DFT results

Q: What does r2SCAN meta-GGA give for cubic Sr6HfSe8 [Fm-3m]?
A: The theoretical E_g is 2.53 eV.